Simulation summary

When a Cl atom (bonded to Mo; Cl-Mo 2.27 Å) of intact adsorbed MoOCl4 on Si(100)-(2×1), with one H on each dimer atom (coverage 0.85 per nm²) is calculated with PBEsol ΔSCF on r2SCAN+rVV10 geometries (remark: its lab check passed, but had no case like this; partly dissociated, with a bond stretched by over 18%; at best metastable, as a reacted form is lower; a bond of the surface opens), the Cl 2p3/2 core ionization energy (relative to the vacuum level of the surface with no adsorbate, calibrated using one experimental peak) is 203.07 eV. When a Cl atom (in Cl5Si2; bonded to Si; one of 5 alike) of the adsorbed product of the step Si-H* + Si2Cl6 → Si-Si(SiCl3)Cl2* + HCl (SiCl3 = trichlorosilyl) on Si0.5Ge0.5(100)-(2×1), with one H on each dimer atom (coverage 0.82 per nm²) is calculated with PBEsol ΔSCF on r2SCAN+rVV10 geometries (remark: its lab check passed, but had no case like this; one random arrangement of the alloy; the product may have lower forms), the Cl 2p3/2 core ionization energy (relative to the vacuum level of the surface with no adsorbate, calibrated using one experimental peak) is 204.81 eV.